Task: estimate the DFT (PBEsol) result for La at the Ti position ($\mathrm{La_{Ti}}$) (7-fold site) in Ti$_5$Se$_4$ in I4/m, no. 87 (6.67% La doping).
Answer: D(E) averaged from about 0.4 eV below to about 0.4 eV above E$_F$ 0.801 states/eV per atom

Q: What does DFT (PBEsol) give for HfFe$_5$B$_2$ in Immm, no. 71?
A: The D(E) averaged from about 0.4 eV below to about 0.4 eV above E$_F$ is 0.699 states/eV per atom, the DOS spin polarization near E$_F$ is -22.37 % and the max. atomic spin moment m$_s$ is 1.865 μ_B.

Task: estimate the DFT (PBEsol) result for Mg$_5$Rh$_2$Pt in Pbam, no. 55.
Answer: D(E) averaged from about 0.4 eV below to about 0.4 eV above E$_F$ 0.401 states/eV per atom

Q: What does DFT (PBEsol) give for La3LuTe2SeS in Pm?
A: The D(E) averaged from about 0.4 eV below to about 0.4 eV above E$_F$ is 0.500 states/eV per atom, the shear modulus (VRH average) is 33.20 GPa, the Hill Young's modulus E$_H$ is 86.41 GPa, the ω$_{max}$(Γ) of the simulation cell is 291.4 cm-1, the mixing enthalpy with respect to P2/m La$_4$Te$_2$SeS and P2/m Lu$_4$Te$_2$SeS is 10.39 meV/atom and the VRH Poisson's ratio is 0.301.

Q: What does r2SCAN meta-GGA give for Sb at the Sn position ($\mathrm{Sb_{Sn}}$) in L12 Pt$_3$Sn (1 out of 8)?
A: The D(E) averaged from about 0.4 eV below to about 0.4 eV above E$_F$ is 0.313 states/eV per atom.

Task: estimate the r2SCAN+rVV10 result for La$_3$Co$_3$Ni$_3$As$_5$P in Cmme, no. 67 (small pair separation).
Answer: D(E) averaged from about 0.4 eV below to about 0.4 eV above E$_F$ 0.546 states/eV per atom and energy of the pair relative to the two isolated defects -0.069 eV

Task: estimate the HSE06 hybrid DFT result for Y2Pd6B in Fm-3m.
Answer: D(E) averaged from about 0.4 eV below to about 0.4 eV above E$_F$ 0.382 states/eV per atom

Task: estimate the DFT (PBEsol) result for neutral antisite Ag on the Cu sublattice ($\mathrm{Ag_{Cu}}$) in Pt$_9$AgCu$_2$ in P4/mmm, no. 123 (48-atom supercell).
Answer: D(E) averaged from about 0.4 eV below to about 0.4 eV above E$_F$ 0.845 states/eV per atom

Task: estimate the DFT (PBEsol) result for a neutral Co monovacancy ($\mathrm{V_{Co}}$) in Zr$_3$Co$_2$In$_3$ in P31m, no. 157 (24-atom supercell).
Answer: D(E) averaged from about 0.4 eV below to about 0.4 eV above E$_F$ 0.641 states/eV per atom

Q: What does r2SCAN meta-GGA give for CaY$_2$Au$_2$AgIn$_3$ in Imm2, no. 44?
A: The D(E) averaged from about 0.4 eV below to about 0.4 eV above E$_F$ is 0.412 states/eV per atom, the shear modulus (VRH average) is 31.94 GPa, the Hill Young's modulus E$_H$ is 84.19 GPa, the VRH Poisson's ratio is 0.318, the longitudinal sound velocity v$_l$ (polycrystalline) is 3.749 km/s and the aggregate shear-wave velocity V$_S$ is 1.936 km/s.

Task: estimate the r2SCAN+SOC result for MgZr$_3$Pd$_{12}$ in P4/mmm, no. 123.
Answer: D(E) averaged from about 0.4 eV below to about 0.4 eV above E$_F$ 0.347 states/eV per atom

Task: estimate the r2SCAN meta-GGA result for P at the B position ($\mathrm{P_{B}}$) in AlB2-type ScB$_2$ (1 out of 16).
Answer: D(E) averaged from about 0.4 eV below to about 0.4 eV above E$_F$ 0.268 states/eV per atom

Task: estimate the BLYP result for a neutral Ge vacancy (4-fold site) in La2NbIr4Ge3 in P-4m2 (30-atom cell).
Answer: D(E) averaged from about 0.4 eV below to about 0.4 eV above E$_F$ 0.647 states/eV per atom

Q: What does rVV10 give for O at the N position ($\mathrm{O_{N}}$) (site 2 of 2) in B$_3$N$_2$As in R32, no. 155 (6.25% O doping)?
A: The D(E) averaged from about 0.4 eV below to about 0.4 eV above E$_F$ is 0.136 states/eV per atom.

Task: estimate the HSE06 hybrid DFT result for Sn at the Si position ($\mathrm{Sn_{Si}}$) (site 2 of 3) in CoSi$_4$ in P3$_1$21, no. 152 (1 out of 24).
Answer: D(E) averaged from about 0.4 eV below to about 0.4 eV above E$_F$ 0.167 states/eV per atom

Q: What does BEEF-vdW give for perovskite LaTiO$_3$ in Pnma, no. 62?
A: The D(E) averaged from about 0.4 eV below to about 0.4 eV above E$_F$ is 0.512 states/eV per atom.

Task: estimate the DFT-LDA result for neutral antisite Ga on the Sb sublattice ($\mathrm{Ga_{Sb}}$) in Ti$_7$Nb$_3$Ga$_3$Sb$_3$ in P$\bar{6}$2m, no. 189 (32-atom supercell).
Answer: D(E) averaged from about 0.4 eV below to about 0.4 eV above E$_F$ 0.891 states/eV per atom

Task: estimate the HISS result for a neutral Si monovacancy ($\mathrm{V_{Si}}$) in BaGa$_2$Si$_2$ in Cmcm, no. 63 (30-atom supercell).
Answer: D(E) averaged from about 0.4 eV below to about 0.4 eV above E$_F$ 0.205 states/eV per atom

Q: What does r2SCAN meta-GGA give for IrCoNiAl$_3$ in Amm2, no. 38?
A: The D(E) averaged from about 0.4 eV below to about 0.4 eV above E$_F$ is 0.277 states/eV per atom, the DOS spin polarization near E$_F$ is 26.65 % and the max. atomic spin moment m$_s$ is 1.085 μ_B.

Q: What does DFT (PBEsol) give for Zn at the Ag position ($\mathrm{Zn_{Ag}}$) (next to 5 Ag and 7 Au) in Au$_7$Ag$_5$ in C2/m, no. 12 (1 out of 15)?
A: The D(E) averaged from about 0.4 eV below to about 0.4 eV above E$_F$ is 0.272 states/eV per atom.

Q: What does BEEF-vdW give for Heusler MnFe$_2$Si?
A: The D(E) averaged from about 0.4 eV below to about 0.4 eV above E$_F$ is 0.798 states/eV per atom, the DOS spin polarization near E$_F$ is 86.70 % and the max. atomic spin moment m$_s$ is 2.460 μ_B.

Task: estimate the TM result for Pd at the Rh position ($\mathrm{Pd_{Rh}}$) in L12 NbRh$_3$ (4.17% Pd doping).
Answer: D(E) averaged from about 0.4 eV below to about 0.4 eV above E$_F$ 0.640 states/eV per atom

Q: What does r2SCAN+rVV10 give for a neutral La monovacancy ($\mathrm{V_{La}}$) in CaMg$_5$La$_2$ in C2/m, no. 12 (32-atom supercell)?
A: The D(E) averaged from about 0.4 eV below to about 0.4 eV above E$_F$ is 0.789 states/eV per atom.

Q: What does HISS give for Th$_3$Pt$_4$ in R$\bar{3}$, no. 148?
A: The D(E) averaged from about 0.4 eV below to about 0.4 eV above E$_F$ is 0.463 states/eV per atom.